{"compound": "monoclinic Sr2BaPbTe4", "space_group": "No. 10", "method": "DFT (r2SCAN)", "remark": "doubtful", "CBM effective mass [m_0]": 0.29}
{"compound": "monoclinic In2Ga4AsP3BiSb", "space_group": "No. 5", "method": "DFT (r2SCAN)", "E_form [eV/atom]": -0.3}
{"compound": "MoNb2Si2", "space_group": "P4/mbm", "method": "DFT-PBEsol", "electronic density of states near the Fermi level (within about 0.2 eV) [states/eV per atom]": 0.610, "G_VRH [GPa]": 128.4, "Young's modulus E in the Hill approximation [GPa]": 322.2, "C11 [GPa]": 392.4, "C12 [GPa]": 145.9, "C13 [GPa]": 148.9}
{"compound": "NbNi2Ag", "space_group": "P4/mmm", "method": "DFT-PBEsol", "E_form [eV/atom]": 0.0}
{"compound": "hexagonal BaAuCu", "space_group": "No. 187", "method": "BLYP", "E_form [eV/atom]": -0.6}
{"compound": "LaYSeTe", "space_group": "R3m", "method": "HSE12s", "mean atomic volume [A^3/atom]": 29}
{"compound": "orthorhombic Mo2NiRh", "space_group": "No. 25", "method": "PET-OMat-S (machine-learned potential)", "G_VRH [GPa]": 96.79, "Young's modulus E in the Hill approximation [GPa]": 256.3, "Poisson's ratio (Hill)": 0.324, "longitudinal wave velocity of the polycrystalline aggregate [km s⁻¹]": 5.950, "polycrystalline shear wave velocity [km s⁻¹]": 3.036, "θ_D from elastic constants [K]": 420.4}
{"compound": "orthorhombic Li2GeSe3", "space_group": "No. 44", "system": "+2% isotropic strain within the (001) plane", "method": "DFT-PBEsol", "mean atomic volume [A^3/atom]": 23}